| Crystal | Symmetry | Theory | Calculated band gap [eV] |
|---|---|---|---|
| tetragonal Ba2Pd3PtSb4 (barium palladium platinum antimonide) | P-4m2, no. 115 | HSE06 | 0.0 |
| monoclinic Cs4NaHf3H2F19 | P21/m, no. 11 | HSE06 | 9.2 |
| AlNSCl3 | P21/c | HSE06 | 3.6 |
| trigonal NaAgCu2Se2 (sodium silver copper selenide) | P-3m1, no. 164 | HSE06 | 0.5 |
| triclinic CsPb2CrBr8 (cesium lead chromium bromide) | P-1, no. 2 | r2SCAN+U+rVV10 | 2.2 |
| orthorhombic titanium trifluoride | Cmmm, no. 65 | GW (G0W0 from HSE06) | 5.3 |
| monoclinic CmPN2 | C2/c, no. 15 | HSE06 | 1.9 |
| orthorhombic Nb3O8 (niobium oxide) | Pmma, no. 51 | HSE06 | 0.0 |